Calculated properties

We ran r2SCAN+rVV10 on the reaction Ba* + 2 F* + HCOOH(g) → Ba vacancy + BaF(HCOO)(g) + HF(g) at a top Ba atom (originally bonded to 7 F) on BaF2 (111) surface (1.48 nm² cell) (remark: this method missed its lab check on which materials etch) and found that its overall reaction energy, normalised to the number of atoms removed is 5.72 eV.

When the reaction Mo((CH3)3CN)2(N(CH3)2)2* → Mo(CH3C(CH2)(CH3)N)((CH3)3CN)(N(CH3)2)2* + H* on Si-terminated tetragonal MoSi2(112) precovered with 4.8 H per nm² (1.65 nm² cell) is calculated with RPBE//rev-vdW-DF2, the E_TS relative to the gas-phase reactant is 2.34 eV.

When the recoil ejection of Ni from the surface of bare NiSi(010), in the setting Pnma, whose b is the shortest axis (kick along the outward normal to the Ni atom, which has 3 Ni-Ni and 4 Ni-Si bonds to the surface and lies 0.03 Å below the highest atom, 1.13 nm² cell at 0 K) is calculated with r2SCAN (remark: not checked against measurements), the unrelaxed removal energy of neutral Ni (all atoms fixed) is 5.96 eV.

When a Ga atom (bonded to 5 O; 3.36 Å from the defect) at interstitial H (charge +1; as a hydroxyl; nearest metals Zn at 2.5 Å, Ga at 2.6 Å, In at 2.6 Å, Ga at 2.8 Å and Ga at 2.8 Å) in a-In–Ga–Zn–O with cation ratio In:Ga:Zn = 1:4:1 is calculated with r2SCAN (remark: not checked against measurements; a learned potential made the glass; includes a lasting rearrangement of the glass; without the cell's charged background, about 0.2 eV higher per unit of positive charge; with the core hole its sign may differ), the Ga 1s binding energy shift in the initial-state approximation, relative to the Ga mean in the pristine film is 0.07 eV and the Ga 1s BE shift (initial state only, same atom, defective minus pristine) is 0.11 eV.

We ran r2SCAN+rVV10 on single Pb atom on free-standing ML 1H-WS2 with an in-plane S divacancy, both vacancies in the top face at adjacent sites (remark: not checked against measurements; assumes that the spin changes freely) and found that its ΔE‡ for downward passage through the sheet, relative to the landing site on the upper face is 7.08 eV and its activation energy for passing through the sheet from below, starting from the landing site is 5.41 eV.

When an O atom (bonded to 1 Ga and 2 Zn; 3.90 Å from the defect) at interstitial H (charge +1; as a hydroxyl; nearest metals Ga at 2.3 Å, Ga at 2.5 Å, Zn at 2.6 Å, Ga at 2.6 Å and Zn at 3.1 Å) in amorphous gallium-zinc oxide (5:1 Ga:Zn) is calculated with r2SCAN (remark: such values missed their lab check; a learned potential made the glass), the ¹⁷O quadrupolar coupling constant C_Q is 4.77 MHz and the EFG tensor asymmetry is 0.57.

When the band of the bend of OH bonded to Si (mixed with the symmetric Si-O stretch of OH bonded to Si; the 6th highest in wavenumber of 6 such; one mode per cell) at the reacting site before the step Si-O-H* + HfCl4 → Si-O-HfCl3* + HCl (earlier: SiCl4 binds at O-H and loses Cl as HCl, then H2O replaces the grafted group's Cl with OH, releasing HCl (three times)) on hydroxylated α-cristobalite SiO2(101) (single silanols, 4.9 OH/nm²) (1.6 nm² cell) is calculated with r2SCAN+rVV10 (remark: such values missed their lab check in r2SCAN+rVV10), the harmonic wavenumber is 805 cm^-1.

We ran rev-vdW-DF2 on MoO2(acac)2 adsorbed on Mo(110) precovered with 9.1 O per nm² (1.75 nm² cell, acac: acetylacetonate) (remark: this method missed its lab check on clean surfaces; an adsorbed state may be short-lived) and found that its shift in adsorption energy vs. the clean surface (positive if weaker) is 0.89 eV.

When a V_Si defect in the near-interface region of SiO2-on-Si0.75Ge0.25(001) with Si0.75Ge0.25 pseudomorphically strained to Si (5.0 Å into the Si0.75Ge0.25 from interface 1, at a site bonded to 1 Ge + 3 Si, Fermi level at the VBM of Si0.75Ge0.25, against Si) is calculated with HISS (remark: one site in one model; not checked against measurements), the E_form(q = -2) is 5.55 eV.

When Zn_Hf near the a-HfO2/a-In3GaZn2O8 interface (5.4 Å into the amorphous HfO2 from interface 1, at a site bonded to 6 O) is calculated with TASK (remark: one site in one model; involves a charge at which the stack's own anions bond to each other; the same calculation in HSE06 missed its lab check), the effective correlation energy U_eff at charge state -1 is -0.42 eV.

When an O atom (bonded to 1 In and 3 Zn; 3.96 Å from the defect) at interstitial H (charge -1; as a hydroxyl; nearest metals Zn at 2.3 Å, Zn at 2.4 Å, In at 2.8 Å, Zn at 3.0 Å and In at 3.0 Å) in amorphous indium-zinc oxide (1:2 In:Zn) is calculated with LAK on r2SCAN geometries (remark: such values missed their lab check; a learned potential made the glass; it may ionize in a larger cell; metals trap two of the electrons, and in HSE06 such forms are almost never as stable as charge +1), the ¹⁷O quadrupolar coupling constant C_Q is -1.21 MHz.

When Al diffusion along the coincidence interface of Rh(111) with Al-terminated α-Al2O3(0001) (matched at 3:1 surface cells, rotated by 30°, Al2O3 strained by -2.2% and -2.2%) is calculated with PBEsol (remark: the same calculation in r2SCAN missed its lab check; an idealized interface; the cell's two interfaces act on each other across the thin layer), the substitutional Al energy relative to the most stable Al site there is 0.00 eV, the energy difference between the substitutional Al–vacancy pair on Rh sites and the most stable state of Al there is 0.42 eV and the relative energy of the Al interstitial or interstitialcy, referenced to the most stable Al state there is 0.57 eV.

We ran r2SCAN with HSE06 band edges + a polaron self-interaction correction on aluminum-site lithium in ordered In0.125Al0.875N [Cm] (an ordered alloy, on the 2a site with 4 N neighbours at a mean 1.91 Å) (remark: a lower state may be missing; such peaks were too low in GaN) and found that its free-to-bound emission peak (radiative electron capture, initial q = -1) is 1.88 eV.

We ran r2SCAN+rVV10 on the ligand transfer F* + In(CH3)3 → CH3* + InF(CH3)2, which hands CH3 to a top Zn atom (originally bonded to 4 F and 1 O) on fluorinated wurtzite ZnO (10-10) surface with an F coverage of 11.9 nm⁻² (1.34 nm² cell) (remark: not checked against measurements; the surface is metastable, as it has a lower form) and found that its relative energy of the most stable bound configuration found, referenced to the separated reactants is -2.10 eV and its E(separated products) − E(most strongly bound state found) is 2.36 eV.

When randomly placed Re atoms on Al sites in RuAl [Pm-3m] (2.8 per 100 lattice sites, or 6% of the Al sites) is calculated with LDA on PBEsol geometries, the N(E_F) is 0.72 states/(eV atom).

When tungsten(211) surface [Im-3m] (unreconstructed) is calculated with PBEsol (remark: not checked against measurements), the specific surface energy is 3.81 J/m². In the lab, W (Im-3m) shows a mean surface energy of 2.8 J/m² (crystal-vapor).

We ran r2SCAN on (111) cleavage with S replacing Cu atoms at the fracture plane in copper [Fm-3m] (18.09 S per nm² or 1 per primitive cell of the plane, neutral cell, cut between atomic planes 2.06 Å apart) and found that its cohesive stress at a rigid separation of 2.2 Å is 1.33 GPa.

We ran HSE06 on r2SCAN geometries on a Ga atom (bonded to 4 O; 3.84 Å from the defect) at an O vacancy with one H 3.4 Å away (charge +1; as H on metal; the missing O was bonded to 1 In and 3 Ga; the metals nearest to the vacant site are Ga at 1.8 Å, Ga at 2.0 Å, Ga at 2.2 Å, In at 2.7 Å and Ga at 3.3 Å) in amorphous indium-gallium oxide (1:2 In:Ga) (remark: such values missed their lab check; a learned potential made the glass) and found that its ⁷¹Ga QCC (C_Q) is 21.0 MHz.

We ran r2SCAN on an In atom (with a share of the trapped electrons; neighbours O at 2.09, 2.12, 2.27 and 2.38 Å; nearest metal In at 3.05 Å; 1.94 Å from the defect) at an O vacancy holding one H (charge -1; as H on metal; the missing O was bonded to 4 In; nearest metals In at 1.9 Å, In at 2.2 Å, In at 2.4 Å, In at 2.4 Å and In at 3.4 Å) in amorphous-phase In2O3 (remark: not checked against measurements; a learned potential made the glass; it may ionize in a larger cell; metals trap two of the electrons, and in HSE06 such forms are almost never as stable as charge +1; includes a lasting rearrangement of the glass; without the cell's charged background, about 0.2 eV higher per unit of positive charge; with the core hole its sign may differ) and found that its In 1s binding energy shift in the initial-state approximation, relative to the In mean in the pristine film is 0.11 eV and its In 1s BE shift (initial state only, same atom, defective minus pristine) is 0.22 eV.

When the first intermediate in the aqueous cleavage of the Si-Si bond of SiH(OH)2-SiH3 (a cluster model of silicon) by water (helped by NH3) (3 further explicit waters, etchant at 1 mol/L, associative path; at this point: adduct) is calculated with ωB97M-V/SMD//B3LYP-D4, the Wiberg index of the scissile Si–Si bond to the leaving group is 0.90, the intrinsic atomic orbital (IAO) charge on the Si center is 1.24 e and the partial charge on the leaving silicon from intrinsic atomic orbital analysis is 0.28 e.

When an ordered monolayer of the alcohol C8H18O (R-OH → RO* + H*, R = octyl, H* on a surface anion) on bare tetragonal SrTiO3(001), SrO-ended (4.95 molecules per nm², 3 per cell) is calculated with rev-vdW-DF2 (remark: this kind of calculation missed its lab check; such changes were mostly too negative), the ΔWF upon coating (vacuum-level offset, band bending not included) is 1.86 eV.

We ran LAK with a full core hole on r2SCAN geometries on an O atom (neighbours Zn at 1.89 Å (which has 4 O), Ga at 2.06 Å (5 O), In at 2.12 Å (6 O), In at 2.14 Å (6 O)) in a-In–Ga–Zn–O with cation ratio In:Ga:Zn = 2:3:1 (defect-free, quenched sample 1, rearranged to a lower form, 1 eV broadening, energy scale calibrated to ZnO's measured peak) (remark: not checked against measurements; a learned potential made the glass) and found that its peak absorption cross section at the oxygen K edge (1st peak out of 4) is 1.00 Mb, its oxygen K-edge photoabsorption cross section at peak 2 of 4 is 0.73 Mb, its O K-edge NEXAFS cross section at the 3rd of 4 maxima is 0.77 Mb and its O K-edge XAS peak cross-section (peak 4 of 4) is 0.64 Mb.

We ran harmonic transition-state theory on RPBE//rev-vdW-DF2 on the reaction SiHCl3* → SiCl3* + H* on Si-terminated TaSi2(10-12) precovered with 3.9 N(CH3)2 per nm² (1.53 nm² cell) (remark: the barrier may be too low, as DFT didn't follow the whole path; may be too fast, as any rise to the separated fragments isn't counted; the reactant is unbound in this method, so this means little) and found that its log10 k_fwd (s⁻¹) at 200 °C is -6.6, its log10 k_fwd (s⁻¹) at 300 °C is -3.2 and its log10 k_fwd (s⁻¹) at 400 °C is -0.9.

When the boron-vacancy pair (B_Si–V_N) in beta-silicon nitride (on the N site with 3 Si neighbours at a mean 1.73 Å, net spin 0 μB at charge +2 and 1 μB at charge +1) is calculated with r2SCAN (remark: one charge is never the lowest (negative U); the carrier changes its orbital on the way; such barriers missed their lab check, and real ones can be far lower), the Marcus activation energy for electron capture by the defect in charge state +2 is 0.63 eV, the classical hole capture barrier at charge +1 from the configuration coordinate diagram is 0.17 eV and the Marcus-theory energy barrier to hole capture, initial charge +1 is 0.16 eV.

We ran binary-encounter-Bethe (BEB) theory on G0W0 levels//ωB97X-D3(BJ) on gaseous RuH2(CO)4 (name: tetracarbonyldihydridoruthenium) (remark: not checked against measurements) and found that its total EI cross section (10 eV) is 0.0244 Å², its total EI cross section (12 eV) is 0.745 Å², its total EI cross section (15 eV) is 2.13 Å², its total EI cross section (20 eV) is 5.34 Å², its total EI cross section (30 eV) is 11.1 Å² and its total EI cross section (50 eV) is 16.2 Å².

When vacancy-assisted scandium migration in titanium trialuminide [I4/mmm] (on Al's site, paired with a vacancy of Al) is calculated with r2SCAN (remark: this method missed its lab check; an upper bound), the activation energy for diffusion with a frozen-in vacancy concentration is 1.13 eV.

We ran r2SCAN+rVV10 on the reaction F* + H* → HF(g) (recombinative desorption) at an adatom and the nearest rest atom (Si-F and Ge-H) on otherwise clean Si(111)-2×2 with adatoms (1.54 nm² cell) (remark: this method missed its lab check on barriers) and found that its ΔE‡ is 2.53 eV and its reverse activation energy from the adsorbed products is 0.37 eV.

When the polar Pca2₁ phase of Hf0.25Zr0.75O2 with 12.5 cat.% La and compensating vacancies on 3.12% of O sites (stress-free, one quasi-random Zr21Hf7La4O62 cell, single domain, axis 1 the long one and 3 along the polarization as counted from fluorite) is calculated with HSE06 (remark: not checked against measurements; the polar phase is strongly distorted), the elastic constant C11 is 263 GPa, the elastic constant C22 is 374 GPa, the elastic constant C33 is 359 GPa, the elastic constant C23 is 125 GPa, the elastic constant C13 is 77 GPa and the elastic constant C12 is 104 GPa.

When a suspended (001)-oriented film, 2.12 nm in thickness, of Os2Al3 [I4/mmm] (15 atomic layers, both faces Al-terminated and cut 1.26 Å above the next Os layer, 300 K, current along [010]) is calculated with PBEsol + non-self-consistent spin-orbit coupling on rescaled r2SCAN geometries (remark: not checked against measurements), the G_ball/W (ΔE_F = -0.2 eV) is 21.5 G₀/nm, the G_ball/W (ΔE_F = -0.1 eV) is 17.5 G₀/nm, the G_ball/W (ΔE_F = +0.1 eV) is 12.9 G₀/nm and the G_ball/W (ΔE_F = +0.2 eV) is 11.2 G₀/nm.

When an O atom (neighbours Ga at 1.84 Å (which has 4 O), Ga at 1.98 Å (3 O), In at 2.22 Å (6 O); 3.14 Å from the defect) at an O vacancy (charge 0; the missing O was bonded to 1 In and 2 Ga; nearest metals In at 1.8 Å, Ga at 1.8 Å, Ga at 3.0 Å, Ga at 3.1 Å and Ga at 3.5 Å) in amorphous indium-gallium oxide (1:5 In:Ga) is calculated with LAK with a full core hole on r2SCAN geometries (remark: such values missed their lab check; a learned potential made the glass), the O K-edge XAS onset shift vs. the same atom in the defect-free structure is -0.71 eV and the change in oxygen K-edge X-ray absorption centroid energy from that of the same atom without the defect is 0.04 eV.

We ran DD-PBE0 on HSE06 geometries on zirconium-site palladium in baddeleyite (zirconia) (charge +2, spin 1, about C1 symmetry, nucleus: Zr with 7 O at 2.03 to 2.33 Å, 2.33 Å from the atom with the most spin) (remark: not checked against measurements; a lower, rearranged state exists) and found that its ⁹¹Zr quadrupole coupling constant C_Q is -48.2 MHz.

When an ordered monolayer of the thiol C12H23F3S (R-SH → RS* + ½ H2, R = 12,12,12-trifluorododecyl) on bare Ir(111) (4.49 molecules per nm², 2 per cell) is calculated with rev-vdW-DF2 (remark: this kind of calculation missed its lab check; such changes were mostly too negative), the change in work function after coating (Δφ) is -0.29 eV.